DFT results

[r2SCAN] Sr3Ti2SnO9 (P-3m1), neutral Sr vacancy (site 2 of 2), 30-atom cell, from the pure elements: defect formation energy = 9.7 eV
[r2SCAN] SrGe2O5 (P-1), neutral H interstitial (H_i), 48-atom cell: maximum atomic displacement in the host lattice = 0.159 Å
[PBEsol] ordered FeSbSe0.5S0.5 (P-1) (remark: doubtful): reciprocal of the direction-averaged inverse hole effective mass = 1.901 m_0
[PBEsol] RbKSb2S4 (C2), Ge substituting for Sb (site 2 of 2), 1 in 8: total magnetization of the cell = 1 Bohr magnetons, maximum local spin moment = 0.183 Bohr magnetons
[PBEsol] thortveitite-type In2Ge2O7 (C2/m), Rh substituting for Ge, 1 in 8: total magnetization of the cell = 1 Bohr magnetons, maximum local spin moment = 0.482 Bohr magnetons
[r2SCAN] KMnF3 (P2_1/m) (remark: not the ground state): magnetization M = 1.0 Bohr magnetons per atom
[PBEsol] La2Zn7Ag (Amm2) (remark: doubtful: the cell and its end members may not have kept one structure): energy of mixing ΔE_mix (reference states: LaZn4 and LaAg4, both in space group Cmcm) = 8.772 meV atom⁻¹
[PBEsol] CmO2 (Fm-3m), Y dopant on a Cm site (Y_Cm), 1 in 8: ΔE_sub = -0.4 eV
[HSE06] Nb4Pd8TlInGa2 (Fmmm): calculated electronic band gap = 0.0 eV
[LDA] Ba2Sr2Pd (P4/mmm): mean density of states in a window of roughly ±0.4 eV centred on EF = 0.685 states/eV per atom
[PBEsol+D3(BJ)] Ga6PAs5 (C2), neutral Cu interstitial (Cu_i), 36-atom cell: calculated largest eigenvalue gap in the neighborhood of the Fermi level = 0.667 eV, calculated energy of the lowest unoccupied state relative to the highest occupied state = 0.000 eV
[HSEsol] MgHg2Te3 (P3m1), Se dopant on a Te site (Se_Te) (site 3 of 6), 1 in 18: calculated largest eigenvalue gap in the neighborhood of the Fermi level = 0.320 eV, calculated energy of the lowest unoccupied state relative to the highest occupied state = 0.320 eV
[PBEsol+D3] Bi3Sb2Se (C2/m): mean density of states in a window of roughly ±0.4 eV centred on EF = 0.496 states/eV per atom
[PBEsol] VW3CN3 (P3m1) (remark: without LO-TO splitting): highest phonon wavenumber at q = 0 (without LO–TO splitting) = 704 cm-1
[PBEsol] TiVO3 (P2_1/m): calculated electronic band gap = 0.0 eV
[HSE06] Pb5SnS3Se3 (P3m1): calculated largest eigenvalue gap in the neighborhood of the Fermi level = 0.604 eV, calculated energy of the lowest unoccupied state relative to the highest occupied state = 0.604 eV
[HSE06] B2 TiRu (Pm-3m), Si dopant on a Ti site (Si_Ti), 1 in 16: mean density of states in a window of roughly ±0.4 eV centred on EF = 0.125 states/eV per atom
[HSE06] LiLa2AuO2Se2 (P-4m2), Mg dopant on a Li site (Mg_Li), 1 in 4: calculated largest eigenvalue gap in the neighborhood of the Fermi level = 2.058 eV, calculated energy of the lowest unoccupied state relative to the highest occupied state = 0.000 eV
[LDA] TiWO3 (0 0 1) (C2/m), 13.3 Å film: calculated electronic band gap = 0.0 eV
[r2SCAN-L] W2Mo (C2/m), Ta dopant on a W site (Ta_W) (next to 6 Mo and 2 W), 1 in 16 (remark: doubtful: it includes the strain energy of another functional's geometry): ΔE_sub = -0.5 eV
[PBEsol] TaW6 (I4/mmm): length of lattice vector a = 3.167 Å, c-axis length = 22.22 Å
[PBEsol+DMFT] Ga3Fe5N (I4mm): maximum long-time d-shell magnetic moment in the paramagnetic phase = 1.360 Bohr magnetons, maximum equal-time d-shell moment = 2.075 Bohr magnetons
[r2SCAN+SOC] Y2Cu7Al (P-4m2), neutral Cu vacancy (V_Cu) (site 2 of 5), 40-atom cell: mean density of states in a window of roughly ±0.4 eV centred on EF = 0.497 states/eV per atom
[mBEEF] CaLaPTe (R3m): electron band mass = 0.44 m_0
[r2SCAN] ordered Sn0.125Ge0.6875Si0.1875 (Pm): length of lattice vector a = 7.046 Å, b lattice parameter = 4.059 Å, c-axis length = 13.47 Å, β (conventional cell) = 99.92 °
[HSE06] CaPt2O4 (P4_2/mmc): mean density of states in a window of roughly ±0.4 eV centred on EF = 0.434 states/eV per atom
[r2SCAN+D3(BJ)-ATM] β-InSe, C dopant on a Se site (C_Se), 1 in 16 (remark: doubtful: it includes the strain energy of another functional's geometry): ΔE_sub = 5.1 eV
[PBEsol] BaAgCuSb2 (P4/nmm), (100) surface, 7.1 Å film: calculated electronic band gap = 0.0 eV
[r2SCAN+SOC] BaPtZn (P6_3/mmc): mean density of states in a window of roughly ±0.4 eV centred on EF = 0.418 states/eV per atom
[r2SCAN] Ba2PdPtS12 (P-1): E_form = -0.7 eV/atom
[r2SCAN] Ba2Cd (1 1 0) (I4/mmm), 8.9 Å film: work function φ = 2.5 eV
[r2SCAN] RbSrSb (1 0 1) (P4/nmm), 9.3 Å film: valence band maximum below the vacuum level = 2.8 eV